Calculated properties

Calculations on the O atom (of those within 4 Å) whose 1s level changes most at an O vacancy (charge +2) in amorphous oxide with a metal composition of In:Ga:Zn = 1:1:2 with LAK with a full core hole on r2SCAN geometries (remark: such values missed their lab check; a learned potential made the glass; some sites aren't minima in HSE06; most sites include a lasting rearrangement of the glass) yield a 1σ spread of the O K-edge absorption centroid over 35 sites of 0.24 eV, a center of gravity of the O K-edge absorption between 528 and 548 eV, averaged over the 3 sites with 1 Ga and 2 Zn nearest neighbors (1 eV broadening, calibrated against the experimental ZnO peak) of 538.59 eV, a center of gravity of the O K-edge absorption between 528 and 548 eV, averaged over the 5 sites with 1 Ga and 3 Zn nearest neighbors (1 eV broadening, calibrated against the experimental ZnO peak) of 538.45 eV, a center of gravity of the O K-edge absorption between 528 and 548 eV, averaged over the 3 sites with 2 In and 2 Zn nearest neighbors (1 eV broadening, calibrated against the experimental ZnO peak) of 538.17 eV, a mean O K-edge centroid energy for O bonded to 1 In, 1 Ga and 1 Zn (3 sites, 528–548 eV window, 1 eV broadening, calibrated against the experimental ZnO peak) of 538.46 eV and a mean O K-edge centroid energy for O bonded to 1 In, 1 Ga and 2 Zn (5 sites, 528–548 eV window, 1 eV broadening, calibrated against the experimental ZnO peak) of 538.45 eV.